Calculated properties

NbOSe (P63mc, No. 186); r2SCAN meta-GGA (remark: doubtful: it includes the strain energy of another functional's geometry); formation energy from the elements: -1.60 eV atom⁻¹
MgLa6In (Cm, No. 8); DFT (PBE); formation energy from the elements: -0.14 eV atom⁻¹
C15 YNi2; DFT (PBEsol); formation energy from the elements: -0.45 eV atom⁻¹
RbSbF6 (R-3, No. 148); r2SCAN+D3(BJ)-ATM; formation energy from the elements: -2.81 eV atom⁻¹
AuCu2Sn3 (Cm, No. 8); DFT (PBEsol) (remark: doubtful: it includes the strain energy of another functional's geometry); formation energy from the elements: -0.11 eV atom⁻¹
SnGeSSe (R3m); PET-OMat-S (machine-learned potential); formation energy from the elements: -0.32 eV atom⁻¹
ZnFeTe2 (P-3m1); PET-OMat-S (machine-learned potential); formation energy from the elements: -0.01 eV atom⁻¹
RuCoNi (P21/m, No. 11); MACE-MPA-0 (machine-learned potential); formation energy from the elements: 0.14 eV atom⁻¹
HfMgB4 (Immm, No. 71); r2SCAN meta-GGA (remark: doubtful: it includes the strain energy of another functional's geometry); formation energy from the elements: -0.58 eV atom⁻¹
CdHgZnTe3 (Imm2, No. 44); PET-MAD-S 1.6 (machine-learned potential); formation energy from the elements: -0.45 eV atom⁻¹
tetragonal BiOCl (P4/nmm), sheet, 1 layer; revTPSS (remark: doubtful: it includes the strain energy of another functional's geometry); formation energy from the elements: -1.35 eV atom⁻¹
BaSrZrO4 (Cmcm, No. 63); SevenNet-0 (machine-learned potential); formation energy from the elements: -3.08 eV atom⁻¹